Pt3PdFe4 (space group P4mm) by PBEsol → wavenumber of the lowest-lying optical phonon at the Brillouin zone centre (negative if imaginary) 34.08 1/cm
AgZnBi (space group C2/m) by PET-OMat-S (machine-learned potential) → wavenumber of the lowest-lying optical phonon at the Brillouin zone centre (negative if imaginary) 38.12 1/cm
Zr2IrPd3Si4 (space group P-4m2) by PET-OMat-S (machine-learned potential) → wavenumber of the lowest-lying optical phonon at the Brillouin zone centre (negative if imaginary) 64.00 1/cm
Nb3Ag (space group Pm-3n) by HSE06 → wavenumber of the lowest-lying optical phonon at the Brillouin zone centre (negative if imaginary) 78.98 1/cm
Nb6W (space group R-3) by PET-OMAD-S (machine-learned potential) → wavenumber of the lowest-lying optical phonon at the Brillouin zone centre (negative if imaginary) 104.3 1/cm
Mo3W3Sn2 (space group R-3) by PBEsol → wavenumber of the lowest-lying optical phonon at the Brillouin zone centre (negative if imaginary) 90.50 1/cm
Ag2InGaTe4 (space group I-42m) by PET-OMAD-S (machine-learned potential) → wavenumber of the lowest-lying optical phonon at the Brillouin zone centre (negative if imaginary) 41.62 1/cm
La3Cu4Al4 (space group I-43m) by SevenNet-l3i5 (machine-learned potential) → wavenumber of the lowest-lying optical phonon at the Brillouin zone centre (negative if imaginary) 64.10 1/cm